Computed values

According to r²SCAN, SnTaSe2 (space group P6_3/mmc) has a net magnetization of 0.00 μ_B/atom.
At the r²SCAN level, TlNiMn2O6 (space group Immm) shows a formation energy from the elements of -1.48 eV atom⁻¹.
According to r2SCAN+U, Sr2FeOsO6 (space group P4/m) has a highest magnetic moment on any atom of 3.90 Bohr magnetons, a Js of 0.00 T and an energy change from FM to the most stable non-FM ordering of -198 meV per magnetic atom.
At the G₀W₀@r2SCAN level, KNaPtS2 (space group Cmc21) (start: r²SCAN) shows a minimum over k of Ec(k) − Ev(k) in r2SCAN-based G0W0 of 3.40 eV and an offset of the smallest direct gap above the band gap in G0W0 starting from r2SCAN of 0.53 eV.